Calculated properties

B3LYP-D4/C-PCM predicts that the third transition state in the aqueous cleavage of the Sn-O bond of Sn(OH)3-OIn(OH)2(H2O) (a cluster model of an oxide of In, Ga, Zn or Sn, such as IGZO or ITO) by HF2⁻ (3 further explicit waters, etchant at 1 mol/L, a path on which the metal first binds the new group; at this point: Sn-O breaks) has a distance between the central Sn and the leaving O of 3.099 Å and a magnitude of the imaginary wavenumber of 91 1/cm.